AgCuF6 in R-3
functional: r2SCAN+rVV10
magnetization M: 0.00 μB/atom

Y2MgGe2 in Immm
functional: r²SCAN
mean atomic volume: 22.5 Å³/atom